Simulation summary

r2SCAN predicts that AgSn₅Sb₄ [No. 139] has a density of states within about 0.2 eV of the Fermi level of 0.504 states/eV per atom.

r2SCAN gives Au₆CuAl₂ [No. 12] (+2.4% isotropic strain within the (001) plane) a density of states within about 0.2 eV of the Fermi level of 0.278 states/eV per atom and an energy relative to the unstrained cell of 4.785 meV/atom.

AM05 gives YSn₂ [No. 63] a density of states within about 0.2 eV of the Fermi level of 0.446 states/eV per atom.

SCAN predicts that MnAu₄CuGa₂ [No. 123] (lattice parameters set to MnRh₄CuGa₂ values) has a density of states within about 0.2 eV of the Fermi level of 0.293 states/eV per atom, a spin polarisation near the Fermi level of -18.75 % and a largest spin moment on one atom of 3.758 μB.

optB88-vdW gives Nb₄InGaC₂ [No. 187] (-1.6% isotropic strain within the (0001) plane) a density of states within about 0.2 eV of the Fermi level of 0.448 states/eV per atom.

r2SCAN predicts that MnAu₃Al [No. 11] has a density of states within about 0.2 eV of the Fermi level of 0.260 states/eV per atom, a spin polarisation near the Fermi level of -9.47 % and a largest spin moment on one atom of 4.212 μB.

GAM gives TiSi₃NbC₅ [No. 156] (uniaxially strained by -0.5% along [0001]) a density of states within about 0.2 eV of the Fermi level of 0.304 states/eV per atom, an energy relative to the unstrained cell of 0.391 meV/atom and a uniaxial stress, positive in tension of -1.692 GPa.

r2SCAN-L gives In₃P₂Sb [No. 139] a density of states within about 0.2 eV of the Fermi level of 0.538 states/eV per atom.

r2SCAN-L predicts that Rh₃PtAl₄ [No. 47] has a density of states within about 0.2 eV of the Fermi level of 0.268 states/eV per atom.

WC gives ScPt5As [P4/mmm] (on the lattice of ScPt5P) a density of states within about 0.2 eV of the Fermi level of 0.213 states/eV per atom.

rev-vdW-DF2 gives Sc₂GeAt₂ [No. 166] (-2% isotropic strain within the (0001) plane) a density of states within about 0.2 eV of the Fermi level of 0.213 states/eV per atom, an energy relative to the unstrained cell of 7.280 meV/atom and a mean in-plane stress, positive in tension of -1.895 GPa.

r2SCAN+SOC gives ScTiCo2 [P4/mmm] a density of states within about 0.2 eV of the Fermi level of 0.385 states/eV per atom, a largest spin moment on one atom of 1.133 μB and a largest orbital moment on one atom, in size of 0.033 μB.